Relaxed structures from a DFT study of the reaction MoO2Br2* → MoO2Br* + Br* on Si-terminated tetragonal MoSi2(112) precovered with 19.4 Mo per nm²

They can include metastable forms and reference structures, such as a clean host or a free molecule. Learned potentials proposed many of the starting structures, and made any amorphous part.

A slab (Mo48Si60), relaxed in rev-vdW-DF2 with the first 48 atoms held:
108
Lattice="12.8556 0 0 -3.222 9.6417 0 0 0 27.5" pbc="T T F"
Si 3.178 3.18 6
Si 9.606 3.18 6
Si -0.039 6.394 6
Si 6.389 6.394 6
Si 3.172 9.608 6
Si 9.6 9.608 6
Si 5.609 2.397 6.673
Si 12.036 2.397 6.673
Si 2.392 5.611 6.673
Si 8.82 5.611 6.673
Si -0.825 8.825 6.673
Si 5.603 8.825 6.673
Mo 1.581 1.583 7.321
Mo 8.009 1.583 7.321
Mo 4.793 4.797 7.321
Mo 11.22 4.797 7.321
Mo 1.576 8.011 7.321
Mo 8.004 8.011 7.321
Si 3.982 0.769 7.968
Si 10.41 0.769 7.968
Si 0.765 3.983 7.968
Si 7.193 3.983 7.968
Si 3.977 7.197 7.968
Si 10.404 7.197 7.968
Si 3.196 3.199 8.641
Si 9.624 3.199 8.641
Si -0.02 6.413 8.641
Si 6.407 6.413 8.641
Si 3.191 9.627 8.641
Si 9.619 9.627 8.641
Mo 5.597 2.385 9.289
Mo 12.024 2.385 9.289
Mo 2.38 5.599 9.289
Mo 8.808 5.599 9.289
Mo -0.836 8.813 9.289
Mo 5.591 8.813 9.289
Si 1.57 1.571 9.937
Si 7.997 1.571 9.937
Si 4.781 4.785 9.937
Si 11.209 4.785 9.937
Si 1.564 7.999 9.937
Si 7.992 7.999 9.937
Si 4 0.787 10.609
Si 10.428 0.787 10.609
Si 0.784 4.001 10.609
Si 7.212 4.001 10.609
Si 3.995 7.215 10.609
Si 10.423 7.215 10.609
Mo 3.191 3.195 11.267
Mo 9.606 3.179 11.279
Mo -0.029 6.41 11.277
Mo 6.398 6.404 11.272
Mo 3.182 9.613 11.273
Mo 9.609 9.619 11.272
Si 5.595 2.381 11.916
Si 12.009 2.375 11.917
Si 2.382 5.6 11.935
Si 8.808 5.59 11.906
Si -0.842 8.813 11.928
Si 5.582 8.805 11.943
Si 1.586 1.605 12.547
Si 1.591 8.03 12.539
Si 8.022 1.57 12.589
Si 4.803 4.803 12.563
Si 11.213 4.788 12.564
Si 8.017 8.023 12.567
Mo 3.988 0.804 13.239
Mo 0.759 4.027 13.181
Mo 7.225 3.996 13.212
Mo 10.432 7.197 13.191
Mo 10.431 0.776 13.252
Mo 4.01 7.208 13.257
Si 3.224 3.231 13.944
Si -0.03 6.413 13.938
Si 6.442 6.433 13.914
Si 3.189 9.619 13.926
Si 12.849 0.004 13.954
Si 9.565 3.116 14.012
Si 5.621 2.336 14.596
Si -0.805 2.415 14.554
Si 8.86 5.656 14.555
Si 2.44 5.689 14.691
Si -0.777 8.933 14.661
Si 5.594 8.748 14.761
Mo 1.591 1.735 15.104
Mo 4.929 4.83 15.138
Mo 1.611 8.082 15.098
Mo 7.962 1.508 15.207
Mo 11.166 4.742 15.175
Mo 8.115 8.02 15.154
Mo 7.336 4.006 15.93
Mo 0.757 4.193 15.932
Mo -2.191 7.213 15.944
Mo 10.598 0.76 16.061
Mo 3.844 0.987 16.191
Mo 4.005 7.104 16.273
Mo 3.131 3.909 16.605
Mo 6.461 6.783 16.58
Mo -2.593 9.594 16.574
Mo 9.733 3.217 16.748
Mo 3.055 9.561 16.761
Mo -0.634 2.367 17.098
Mo 5.549 2.52 17.083
Mo 8.908 5.704 17.099
Mo 1.585 6.352 17.238
Mo -0.085 8.284 17.177
Mo 5.374 9.417 17.282
Mo -0.784 5.572 17.537
